Simulation summary

We ran DFT-r2SCAN on InSe [I-42d] and found that its formation energy is -0.52 eV per atom. Experiment gives InSe (phase not stated) a formation enthalpy of -118 kJ/mol, or -0.6115 eV/atom (powder, 298.15 K, uncertainty 13 kJ/mol, auxiliary data not documented, oxygen combustion calorimetry).

When IrCaBaH$_{7}$ [P3m1, trigonal] is calculated with DFT-PBE, the formation energy is -0.56 eV per atom.

When ordered Zr$_{0.25}$Ti$_{0.75}$H [Cmmm, orthorhombic] is calculated with DFT-r2SCAN, the formation energy is -0.42 eV per atom.

We ran r²SCAN+rVV10 on USb$_{2}$O$_{6}$ [C2/m, monoclinic] and found that its formation energy is -2.29 eV per atom.

When SrZnO$_{2}$ (strontium zinc oxide) [P4/mmm, tetragonal] is calculated with DFT-r2SCAN, the formation energy is -2.16 eV per atom.

When ThLi$_{2}$N$_{2}$ [P-3m1, trigonal] is calculated with DFT-HSE06, the formation energy is -1.11 eV per atom.

When Pb(N₃)Br [Pnma, orthorhombic] is calculated with r²SCAN+rVV10, the formation energy is -0.07 eV per atom.

We ran r²SCAN+rVV10 on Sb$_{2}$O$_{3}$ (antimony(III) oxide) [P4$_{2}$/nmc, tetragonal] and found that its formation energy is -1.40 eV per atom. When Sb4O6 (solid I) is measured, the formation enthalpy is -1417.1 kJ/mol (298 K).

When InScPbS$_{4}$ [Pnma, orthorhombic] is calculated with r²SCAN+rVV10, the formation energy is -1.28 eV per atom.

We ran DFT-r2SCAN on BaGeSiH [P4/nmm, tetragonal] and found that its formation energy is -0.37 eV per atom.

When RuReNbHf [F-43m, cubic] is calculated with DFT-r2SCAN, the formation energy is -0.51 eV per atom.

We ran DFT-r2SCAN on BiBaO$_{2}$Br [I4mm, tetragonal] and found that its formation energy is -2.04 eV per atom.

We ran DFT-r2SCAN on AlZnZr [Imma, orthorhombic] and found that its formation energy is -0.52 eV per atom.

We ran DFT-r2SCAN on AuLaO$_{2}$ [P6$_{3}$/mmc, hexagonal] and found that its formation energy is -2.37 eV per atom.

We ran r²SCAN+rVV10 on Li$_{5}$NBr$_{2}$ [P4/mmm, tetragonal] and found that its formation energy is -0.97 eV per atom.

We ran vdW-DF-cx on SbSeBr (antimony selenobromide) [Pnma, orthorhombic] and found that its formation energy is -0.44 eV per atom.

When V$_{3}$Sc$_{2}$K$_{3}$O$_{12}$ [Ia-3d, cubic] is calculated with DFT-PBEsol, the formation energy is -2.71 eV per atom.

We ran optB86b-vdW on NaNbBr3Cl5 [P1] and found that its formation energy is -1.20 eV per atom.

We ran DFT-r2SCAN on SmTeBr [Pnma, orthorhombic] and found that its formation energy is -1.86 eV per atom.

We ran r²SCAN+rVV10 on RuBaC [P4$_{2}$/mmc, tetragonal] and found that its formation energy is 0.48 eV per atom.

We ran r²SCAN+rVV10 on In2S3 [I41/amd] and found that its formation energy is -0.77 eV per atom. In experiments on it, the formation enthalpy is -85 kcal/mol, or -0.737 eV/atom (298 K).

We ran r²SCAN+rVV10 on Sn$_{2}$RbF$_{5}$ [Cm, monoclinic] and found that its formation energy is -2.52 eV per atom.

When MnNaIO$_{6}$ [P312, trigonal] is calculated with r²SCAN+U, the formation energy is -1.23 eV per atom.

When RbHSO$_{4}$ (rubidium bisulfate) [P1, triclinic] is calculated with DFT-HSE06, the formation energy is -1.60 eV per atom. In the lab, RbHSO4 (P21/c) shows a formation enthalpy of -1145 kJ/mol, or -1.695 eV/atom (298 K).